We ran AMSET without the carriers' screening of phonons (r²SCAN's bands fitted to HSE06's, with spin-orbit coupling) on LuBiTe3 [R3m] and found that its ratio of POP to total scattering rate for holes in the pristine crystal at T = 600 K is 93 %, its p-type power factor anisotropy at 600 K (AMSET, best-axis peak over worst-axis value at the same doping) is 2.9, its (S²σ)_max for hole doping along the highest-PF axis (AMSET, T = 600 K) is 12.9 μW/(cm K²), its electrical conductivity σ computed with AMSET for 10¹⁹ cm⁻³ hole doping at 600 K is 91 S/cm and its hole mobility at p = 10¹⁹ cm⁻³ and 600 K (AMSET) is 43 cm² V⁻¹ s⁻¹.